r2SCAN gives ScInS3 in Pnma a shear modulus of 14 GPa and a Young's modulus of 36 GPa.
r2SCAN gives NbVO5 in Pnma a density of 3.22 g/cm³, an energy above competing phases of -26 meV/atom and a cohesive energy of 6.33 eV/atom.
r2SCAN gives a neutral O vacancy in Ni3Ta7O20 in Cmm2 a change of the net moment by a vacancy of -2.06 μB.
r2SCAN predicts that CsScF4 in P-62m has a bulk modulus of 30 GPa.
r2SCAN predicts that monoclinic Nb$_{20}$Co$_3$Pt$_6$Al in No. 10 has a density of 10.81 g/cm³, an energy above competing phases of 29 meV/atom, a cohesive energy of 6.42 eV/atom and a states at Fermi level of 0.84 per eV per atom.
r2SCAN predicts that Ti6Cu8O3 in P-3 has a net moment of 0.0 μB/atom.
HSE06 gives monoclinic gallium arsenate in No. 14 a calculated least direct gap of 4.75 eV.
r2SCAN predicts that orthorhombic Ta$_4$SiB$_4$ in No. 71 has an energy of formation of -0.6 eV/atom.
PBEsol predicts that the (01-12) face of trigonal Ni$_2$In$_2$Al in No. 164 (spin-restricted) has a surface energy of 1.4 J/m2.
r2SCAN predicts that the (20-1) face of monoclinic Cr$_4$Nb$_9$S$_{16}$ in No. 5 has a surface energy of 1.1 J/m2.
HSE06 predicts that triclinic NaLi$_2$Ge$_3$SeS$_5$ in No. 2 has a calculated least direct gap of 2.90 eV and a density of 2.91 g/cm³.
r2SCAN predicts that monoclinic BiSc$_3$Ti$_5$O$_{16}$ in No. 12 has a calculated band gap of 2.3 eV.
r2SCAN gives interstitial H in BaBi3 in Pm-3m a change of the cell's net moment with one H atom added of 0.00 μB.
r2SCAN gives a neutral vacancy on the O sublattice (V$_\text{O}$) in orthorhombic RbTaTeO$_6$ in No. 74 (μ_O at the O-rich limit) a defect formation energy of 2.5 eV.
r²SCAN+rVV10 gives orthorhombic Rb$_2$AgVSe$_4$ in No. 70 an energy of formation of -0.8 eV/atom.
HSE06 predicts that Zr2Si2Te3S4 in P-1 has a calculated least direct gap of 0.56 eV and a calculated band gap with spin-orbit coupling of 0.43 eV.
r2SCAN gives the (11-22) face of hexagonal MnNi$_5$Ge$_3$ in No. 193 a work function of 4.7 eV.
r2SCAN gives rhombohedral Li$_2$HfN$_2$ in No. 166 a calculated least direct gap of 3.05 eV.
r2SCAN gives the (001) face of monoclinic Ta$_2$CrFeC$_3$ in No. 8 a surface energy of 2.0 J/m2.
PBEsol predicts that the (001) surface of Ti2ReN4 in P4/nmm has a work function of 5.9 eV.
r2SCAN gives monoclinic LiMg$_4$CoF$_{12}$ in No. 4 an energy of formation of -3.4 eV/atom.
r2SCAN predicts that the (114) face of tetragonal Y$_3$ZrPt$_{12}$ in No. 123 has a surface energy of 1.8 J/m2.
r2SCAN predicts that monoclinic FePd$_6$ in No. 12 has a net moment of 0.8 μB/atom.
In the lab, Ni2B (I4/mcm) shows a band gap of 0 eV (metallic, no gap). r2SCAN gives cubic dinickel boride in No. 205 a calculated band gap of 0.0 eV.
r²SCAN+rVV10 predicts that BaLaYSnOS in Cmcm has a volume of 25 Å³/atom.
r²SCAN+rVV10 predicts that trigonal CsK$_2$Sc$_9$Te$_{12}$ in No. 164 has a volume of 29 Å³/atom.
r2SCAN gives the (101) surface of BaSr2BiIBr2 in P4/mmm a surface energy of 0.4 J/m2.
r²SCAN+rVV10 gives tetragonal ordered Mg$_{0.8}$Cd$_{0.2}$Te in No. 82 a calculated band gap of 2.7 eV.
HSE06 gives CaMgSiS4 in Pnma a calculated least direct gap of 4.33 eV.
r2SCAN gives Ni3AuN in Cmcm an energy of formation of 0.1 eV/atom.
r2SCAN gives the (021) face of orthorhombic MoRe$_2$B in No. 63 a surface energy of 3.5 J/m2.
r²SCAN, with faces that a learned potential relaxed and DFT didn't predicts that ScC8 in P6/mmm has a formation energy of a 5 nm particle, from slabs that a learned potential relaxed and DFT didn't of 0.118 eV per atom.